crystal; symmetry; system; theory; work function φ [eV]
ZrNb5C6; C2/m; (10-1) surface; DFT-r2SCAN; 3.49
Ca5Au2; C2/c; (100) surface; r2SCAN+rVV10; 2.74
TbPd2Cu3; P6/mmm; (11-20) surface; DFT-r2SCAN; 4.08
(112)-oriented TaFeGe surface; No. 62; -; DFT-r2SCAN; 4.53
Ti3GaN; Pm-3m; (110) surface; DFT-r2SCAN; 2.92
(100)-oriented La3BiTe2 surface; No. 65; -; DFT-r2SCAN; 2.88
(10-12)-oriented GdTaB4 surface; No. 191; -; DFT-r2SCAN; 3.67
(110)-oriented RbBi2 surface; No. 227; -; r2SCAN+rVV10; 3.24
(201)-oriented Nb3Al2 surface; No. 127; -; DFT-r2SCAN; 4.47
(100)-oriented Pd4AuB surface; No. 15; -; DFT-r2SCAN; 4.83
(01-12)-oriented LiSn2Te3 surface; No. 164; -; r2SCAN+rVV10; 4.74
(041)-oriented PrTl2 surface; No. 65; -; DFT-r2SCAN; 3.50
(110)-oriented CaNi2Al surface; No. 225; no spin; DFT-r2SCAN; 2.84
(102)-oriented ScRhGa3 surface; No. 62; -; DFT-r2SCAN; 3.87
Ta2ReB2; P4/mbm; (100) surface; DFT-r2SCAN; 4.33
Mn3Co4Al; I4/mmm; (100) surface; DFT-r2SCAN; 4.54
(10-10)-oriented Ti4SiC2 surface; No. 194; -; DFT-r2SCAN; 3.64
(110)-oriented VRh4Pt4 surface; No. 139; -; DFT-r2SCAN; 5.14
(111)-oriented MnFeGa2 surface; No. 123; -; r2SCAN+rVV10; 4.69
(111)-oriented Zr5AlSn2 surface; No. 140; -; DFT-r2SCAN; 3.87
(113)-oriented Li2MgIn8 surface; No. 123; -; DFT-r2SCAN; 3.95
(201)-oriented Sc3IrSi3 surface; No. 62; -; DFT-r2SCAN; 3.72
Y4ZrN5; I4/m; (310) surface; DFT-r2SCAN; 1.84
(010)-oriented Sr3ZnAl4 surface; No. 59; -; DFT-r2SCAN; 1.82